Relaxed structures from a DFT study of these cases:
- the reaction Ti* + NH3(g) → Ti(NH3)* at a top Ti atom (originally bonded to 4 O and 2 F) on fluorinated anatase TiO2(101), with 10.3 F per nm²
- the reaction Ti(NH3)* + 4 F* → Ti vacancy + TiF4(NH3)(g) at a top Ti atom (originally bonded to 4 O and 2 F) on fluorinated anatase TiO2(101), with 10.3 F per nm²
- the reaction Ti* + 4 F* → Ti vacancy + TiF4(g) at a top Ti atom (originally bonded to 4 O and 2 F) on fluorinated anatase TiO2(101), with 10.3 F per nm²
- the reaction Ti* + 4 F* + NH3(g) → Ti vacancy + TiF4(NH3)(g) at a top Ti atom (originally bonded to 4 O and 2 F) on fluorinated anatase TiO2(101), with 10.3 F per nm²
- a top Ti atom (originally bonded to 4 O and 2 F) carrying 1 NH3 on fluorinated anatase TiO2(101), with 10.3 F per nm²

They can include metastable forms and reference structures, such as a clean host or a free molecule. Learned potentials proposed many of the starting structures, and made any amorphous part.

A slab (24 F, 3 H, 1 N, 84 O and 48 Ti atoms), relaxed in r2SCAN+rVV10 with the first 42 atoms held:
160
Lattice="11.3252 0 0 0 10.2475 0 0 0 35" pbc="T T F"
F 3.767 3.546 6.002
F 7.538 3.544 6.002
F 11.314 3.545 6
F 1.879 8.669 6.002
F 5.65 8.667 6.001
F 9.429 8.669 6.001
F 3.764 1.224 7.089
F 7.542 1.224 7.09
F 11.317 1.224 7.089
F 1.877 6.347 7.089
F 5.652 6.347 7.089
F 9.429 6.348 7.089
Ti 3.766 3.128 7.697
Ti 7.542 3.128 7.697
Ti 11.317 3.127 7.695
Ti 1.878 8.25 7.697
Ti 5.652 8.25 7.696
Ti 9.428 8.251 7.696
O 1.878 3.411 7.979
O 5.653 3.412 7.981
O 9.428 3.411 7.98
O 3.765 8.535 7.982
O 7.541 8.535 7.98
O 11.316 8.536 7.98
O 3.765 4.921 8.495
O 7.541 4.921 8.493
O 11.316 4.92 8.493
O 1.878 10.044 8.495
O 5.653 10.044 8.493
O 9.428 10.045 8.494
Ti 3.766 0.142 8.724
Ti 7.541 0.141 8.724
Ti 11.317 0.142 8.724
Ti 1.879 5.265 8.725
Ti 5.654 5.265 8.725
Ti 9.43 5.266 8.725
O 3.767 1.957 9.402
O 7.542 1.957 9.403
O 11.316 1.958 9.403
O 1.879 7.081 9.402
O 5.655 7.081 9.403
O 9.43 7.081 9.403
O 1.879 4.926 10.568
O 5.656 4.926 10.568
O 9.431 4.927 10.568
O 3.764 10.049 10.569
O 7.537 10.051 10.568
O 11.314 10.05 10.567
Ti 3.769 1.681 11.264
Ti 7.546 1.676 11.26
Ti 11.317 1.681 11.264
Ti 1.876 6.802 11.265
Ti 5.651 6.802 11.264
Ti 9.425 6.802 11.264
O 1.882 2.028 11.464
O 5.658 2.026 11.464
O 9.431 2.029 11.465
O 3.763 7.153 11.464
O 7.538 7.15 11.464
O 11.314 7.151 11.464
O 3.769 3.504 12.029
O 7.544 3.505 12.032
O 11.319 3.505 12.032
O 1.876 8.629 12.033
O 5.65 8.627 12.035
O 9.426 8.628 12.027
Ti 1.882 3.855 12.221
Ti 5.66 3.854 12.222
Ti 9.431 3.859 12.228
Ti 3.763 8.981 12.219
Ti 7.538 8.973 12.234
Ti 11.312 8.979 12.219
O 0 0.592 12.903
O 3.777 0.592 12.907
O 7.553 0.591 12.905
O 1.875 5.715 12.905
O 5.647 5.714 12.906
O 9.417 5.719 12.906
O 1.89 3.561 14.097
O 5.658 3.558 14.095
O 9.438 3.568 14.099
O 3.753 8.686 14.101
O 7.535 8.683 14.101
O 11.3 8.684 14.093
Ti 3.778 0.299 14.773
Ti 7.556 0.294 14.763
Ti 11.322 0.301 14.771
Ti 1.868 5.42 14.773
Ti 5.646 5.414 14.772
Ti 9.417 5.424 14.779
O 5.666 0.649 14.968
O 9.44 0.648 14.978
O 1.893 0.656 14.966
O 3.757 5.77 14.974
O 7.53 5.774 14.976
O 11.307 5.784 14.961
O 0 2.124 15.546
O 7.552 2.124 15.537
O 1.874 7.246 15.547
O 5.64 7.245 15.536
O 3.778 2.122 15.553
O 9.417 7.246 15.573
Ti 1.891 2.468 15.746
Ti 3.759 7.589 15.74
Ti 11.307 7.597 15.743
Ti 5.67 2.464 15.752
Ti 9.439 2.476 15.762
Ti 7.522 7.575 15.789
O 5.64 4.35 16.427
O 1.846 4.358 16.426
O 9.408 4.365 16.426
O 0.047 9.484 16.414
O 3.807 9.477 16.436
O 7.557 9.48 16.428
O 1.893 2.208 17.614
O 5.687 2.191 17.615
O 9.43 2.224 17.611
O 3.764 7.318 17.618
O 7.464 7.335 17.641
O 11.319 7.344 17.61
Ti 0.024 9.188 18.249
Ti 7.598 9.156 18.234
Ti 5.671 4.048 18.26
Ti 1.832 4.054 18.259
Ti 9.359 4.105 18.272
Ti 3.804 9.178 18.263
O 9.476 9.587 18.404
O 3.738 4.401 18.481
O 7.504 4.402 18.512
O 11.281 4.41 18.505
O 1.914 9.51 18.512
O 5.706 9.465 18.569
O 0.035 0.777 19.048
O 3.809 0.755 19.012
O 1.843 5.896 19.038
O 9.387 5.924 19.014
O 7.568 0.762 19.051
O 5.638 5.858 19.07
Ti 5.706 1.041 19.322
Ti 1.916 1.055 19.316
Ti 9.465 1.082 19.293
Ti 3.677 6.156 19.266
Ti 11.216 6.193 19.31
Ti 7.417 6.206 19.599
F 5.621 2.943 19.915
F 1.868 2.964 19.907
F 9.426 2.974 19.898
F 3.8 8.078 19.916
F 7.962 8.084 19.892
F 11.28 8.112 19.897
F 1.956 0.647 21.019
F 5.675 0.595 21.027
F 9.457 0.628 20.99
F 7.877 5.195 20.976
F 3.744 5.769 21.003
F 11.264 5.802 21.019
H 5.721 7.888 21.102
N 6.27 7.059 21.318
H 5.634 6.368 21.707
H 6.951 7.313 22.027

A slab (24 F, 3 H, 1 N, 84 O and 48 Ti atoms), relaxed in r2SCAN+rVV10 with the first 42 atoms held:
160
Lattice="11.3252 0 0 0 10.2475 0 0 0 35" pbc="T T F"
F 3.767 3.546 6.002
F 7.538 3.544 6.002
F 11.314 3.545 6
F 1.879 8.669 6.002
F 5.65 8.667 6.001
F 9.429 8.669 6.001
F 3.764 1.224 7.089
F 7.542 1.224 7.09
F 11.317 1.224 7.089
F 1.877 6.347 7.089
F 5.652 6.347 7.089
F 9.429 6.348 7.089
Ti 3.766 3.128 7.697
Ti 7.542 3.128 7.697
Ti 11.317 3.127 7.695
Ti 1.878 8.25 7.697
Ti 5.652 8.25 7.696
Ti 9.428 8.251 7.696
O 1.878 3.411 7.979
O 5.653 3.412 7.981
O 9.428 3.411 7.98
O 3.765 8.535 7.982
O 7.541 8.535 7.98
O 11.316 8.536 7.98
O 3.765 4.921 8.495
O 7.541 4.921 8.493
O 11.316 4.92 8.493
O 1.878 10.044 8.495
O 5.653 10.044 8.493
O 9.428 10.045 8.494
Ti 3.766 0.142 8.724
Ti 7.541 0.141 8.724
Ti 11.317 0.142 8.724
Ti 1.879 5.265 8.725
Ti 5.654 5.265 8.725
Ti 9.43 5.266 8.725
O 3.767 1.957 9.402
O 7.542 1.957 9.403
O 11.316 1.958 9.403
O 1.879 7.081 9.402
O 5.655 7.081 9.403
O 9.43 7.081 9.403
O 1.879 4.926 10.568
O 5.657 4.927 10.567
O 9.431 4.926 10.568
O 3.763 10.049 10.568
O 7.535 10.049 10.569
O 11.313 10.05 10.567
Ti 3.77 1.679 11.264
Ti 7.545 1.672 11.262
Ti 11.32 1.682 11.264
Ti 1.876 6.803 11.265
Ti 5.65 6.801 11.264
Ti 9.424 6.805 11.262
O 1.882 2.027 11.464
O 5.659 2.024 11.465
O 9.432 2.029 11.465
O 3.763 7.154 11.463
O 7.536 7.15 11.464
O 11.314 7.152 11.463
O 3.769 3.504 12.026
O 7.546 3.503 12.033
O 11.32 3.505 12.031
O 1.875 8.629 12.036
O 5.65 8.628 12.037
O 9.424 8.629 12.026
Ti 1.884 3.856 12.222
Ti 5.66 3.852 12.224
Ti 9.431 3.856 12.223
Ti 3.763 8.983 12.223
Ti 7.536 8.973 12.236
Ti 11.311 8.981 12.217
O 0 0.593 12.903
O 3.777 0.593 12.905
O 7.561 0.586 12.91
O 1.875 5.715 12.905
O 5.643 5.714 12.905
O 9.417 5.721 12.902
O 1.89 3.562 14.096
O 5.658 3.558 14.09
O 9.443 3.572 14.1
O 3.756 8.69 14.101
O 7.534 8.675 14.107
O 11.289 8.686 14.091
Ti 0.004 0.306 14.772
Ti 3.781 0.299 14.775
Ti 7.556 0.282 14.772
Ti 1.87 5.421 14.774
Ti 5.646 5.413 14.77
Ti 9.411 5.441 14.767
O 5.67 0.643 14.961
O 9.443 0.649 14.988
O 1.895 0.661 14.963
O 3.76 5.768 14.981
O 7.526 5.792 14.961
O 11.302 5.783 14.964
O 3.782 2.124 15.55
O 7.557 2.117 15.537
O 1.871 7.25 15.527
O 0 2.127 15.552
O 5.639 7.244 15.556
O 9.414 7.248 15.586
Ti 9.437 2.477 15.749
Ti 3.756 7.594 15.749
Ti 11.309 7.6 15.733
Ti 1.897 2.472 15.752
Ti 5.675 2.456 15.756
Ti 7.515 7.583 15.801
O 5.677 4.333 16.416
O 1.85 4.363 16.425
O 9.362 4.383 16.417
O 0.066 9.484 16.407
O 3.814 9.487 16.44
O 7.557 9.467 16.437
O 1.905 2.213 17.616
O 5.687 2.175 17.609
O 9.43 2.254 17.616
O 0.005 7.349 17.608
O 3.721 7.334 17.608
O 7.46 7.329 17.671
Ti 9.36 4.141 18.245
Ti 0.039 9.202 18.244
Ti 5.647 4.048 18.253
Ti 1.849 4.064 18.262
Ti 3.805 9.166 18.269
Ti 7.606 9.186 18.273
O 9.496 9.628 18.366
O 3.733 4.368 18.492
O 11.278 4.432 18.478
O 1.919 9.527 18.51
O 7.502 4.413 18.627
O 5.705 9.47 18.577
O 5.602 5.872 18.864
O 0.046 0.791 19.041
O 3.811 0.761 19.032
O 7.576 0.77 19.042
O 9.391 5.939 19.001
O 1.857 5.884 19.066
Ti 5.698 1.042 19.326
Ti 1.929 1.068 19.324
Ti 9.487 1.096 19.261
Ti 3.722 6.162 19.31
Ti 11.241 6.204 19.278
Ti 7.388 6.268 19.496
F 1.833 2.973 19.911
F 5.628 2.962 19.912
F 9.461 3.014 19.907
F 3.763 8.057 19.911
F 8.061 8.139 19.855
F 11.287 8.125 19.887
F 6.414 6.837 20.897
F 1.944 0.66 21.027
F 5.702 0.677 21.04
F 9.461 0.695 20.974
F 3.817 5.693 20.995
F 11.176 5.813 21.008
H 8.669 4.317 21.099
N 8.166 5.186 21.258
H 8.801 5.815 21.744
H 7.382 5.008 21.88

A slab (24 F, 3 H, 1 N, 84 O and 48 Ti atoms), relaxed in r2SCAN+rVV10 with the first 42 atoms held:
160
Lattice="11.3252 0 0 0 10.2475 0 0 0 35" pbc="T T F"
F 3.767 3.546 6.002
F 7.538 3.544 6.002
F 11.314 3.545 6
F 1.879 8.669 6.002
F 5.65 8.667 6.001
F 9.429 8.669 6.001
F 3.764 1.224 7.089
F 7.542 1.224 7.09
F 11.317 1.224 7.089
F 1.877 6.347 7.089
F 5.652 6.347 7.089
F 9.429 6.348 7.089
Ti 3.766 3.128 7.697
Ti 7.542 3.128 7.697
Ti 11.317 3.127 7.695
Ti 1.878 8.25 7.697
Ti 5.652 8.25 7.696
Ti 9.428 8.251 7.696
O 1.878 3.411 7.979
O 5.653 3.412 7.981
O 9.428 3.411 7.98
O 3.765 8.535 7.982
O 7.541 8.535 7.98
O 11.316 8.536 7.98
O 3.765 4.921 8.495
O 7.541 4.921 8.493
O 11.316 4.92 8.493
O 1.878 10.044 8.495
O 5.653 10.044 8.493
O 9.428 10.045 8.494
Ti 3.766 0.142 8.724
Ti 7.541 0.141 8.724
Ti 11.317 0.142 8.724
Ti 1.879 5.265 8.725
Ti 5.654 5.265 8.725
Ti 9.43 5.266 8.725
O 3.767 1.957 9.402
O 7.542 1.957 9.403
O 11.316 1.958 9.403
O 1.879 7.081 9.402
O 5.655 7.081 9.403
O 9.43 7.081 9.403
O 1.881 4.927 10.567
O 5.657 4.926 10.568
O 9.431 4.925 10.567
O 3.761 10.05 10.569
O 7.537 10.049 10.565
O 11.313 10.048 10.568
Ti 3.77 1.67 11.261
Ti 7.542 1.692 11.267
Ti 11.323 1.678 11.264
Ti 1.876 6.799 11.265
Ti 5.647 6.802 11.265
Ti 9.429 6.803 11.265
O 1.885 2.023 11.465
O 5.656 2.029 11.465
O 9.433 2.028 11.463
O 3.761 7.15 11.464
O 7.538 7.153 11.462
O 11.313 7.153 11.464
O 3.771 3.504 12.031
O 7.544 3.506 12.031
O 11.321 3.503 12.027
O 1.875 8.627 12.037
O 5.649 8.629 12.025
O 9.424 8.628 12.035
Ti 1.886 3.853 12.228
Ti 5.651 3.86 12.227
Ti 9.437 3.854 12.218
Ti 3.76 8.972 12.243
Ti 7.536 8.986 12.193
Ti 11.315 8.982 12.226
O 0.003 0.591 12.907
O 3.785 0.585 12.911
O 7.553 0.595 12.9
O 1.87 5.712 12.907
O 5.633 5.72 12.906
O 9.427 5.713 12.902
O 1.887 3.555 14.091
O 5.667 3.568 14.101
O 9.441 3.558 14.095
O 3.758 8.674 14.11
O 7.512 8.689 14.08
O 11.308 8.687 14.103
Ti 0.01 0.293 14.776
Ti 3.783 0.28 14.774
Ti 7.551 0.324 14.771
Ti 1.871 5.402 14.775
Ti 5.628 5.426 14.78
Ti 9.426 5.419 14.77
O 7.527 5.787 14.946
O 1.895 0.635 14.967
O 5.669 0.649 14.984
O 9.446 0.662 14.962
O 3.749 5.78 14.979
O 11.309 5.766 14.977
O 0.007 2.12 15.546
O 3.781 2.118 15.533
O 9.423 7.249 15.518
O 7.553 2.127 15.557
O 1.862 7.242 15.551
O 5.638 7.244 15.59
Ti 9.453 2.47 15.745
Ti 7.529 7.609 15.662
Ti 1.9 2.451 15.769
Ti 5.657 2.48 15.762
Ti 3.733 7.58 15.818
Ti 11.308 7.588 15.756
O 1.869 4.326 16.422
O 5.604 4.37 16.423
O 9.403 4.362 16.421
O 0.035 9.477 16.445
O 3.789 9.47 16.443
O 7.616 9.486 16.398
O 1.918 2.154 17.609
O 5.637 2.237 17.617
O 9.473 2.21 17.619
O 7.576 7.348 17.567
O 11.283 7.318 17.619
O 3.658 7.336 17.676
Ti 7.583 9.228 18.235
Ti 1.884 4.033 18.265
Ti 5.533 4.125 18.273
Ti 9.421 4.059 18.256
Ti 0.036 9.156 18.274
Ti 3.83 9.163 18.272
O 7.508 4.428 18.449
O 5.721 9.631 18.358
O 11.277 4.365 18.502
O 9.469 9.522 18.511
O 3.719 4.385 18.56
O 1.933 9.461 18.582
O 0.036 0.75 19.036
O 7.599 0.784 19.017
O 1.818 5.822 18.958
O 5.636 5.944 18.978
O 3.804 0.759 19.081
O 9.402 5.868 19.095
Ti 7.451 6.21 19.077
Ti 1.928 1.029 19.348
Ti 5.695 1.099 19.273
Ti 9.485 1.062 19.309
Ti 11.278 6.157 19.339
Ti 3.582 6.3 19.647
F 1.832 2.937 19.911
F 5.719 3.01 19.903
F 9.34 2.981 19.918
F 4.358 8.13 19.855
F 7.513 8.081 19.866
F 11.281 8.057 19.92
F 2.524 7.078 20.855
F 5.746 0.668 20.979
F 9.48 0.676 21.021
F 4.246 5.317 20.983
F 11.269 5.704 21.036
F 1.898 0.646 21.054
N 7.382 5.679 21.198
H 7.999 4.901 21.423
H 6.43 5.408 21.448
H 7.648 6.463 21.787

A molecule (4 F, 3 H, 1 N and 1 Ti atoms), relaxed in r2SCAN+rVV10:
9
pbc="F F F"
Ti 0.111 0.593 0.845
F 0.995 1.602 -0.316
F -1.66 0.585 0.748
F 0.301 1.603 2.283
F 0.91 -0.876 1.436
N -0.135 -0.719 -1.024
H -0.689 -1.545 -0.825
H 0.763 -1.031 -1.377
H -0.598 -0.213 -1.77
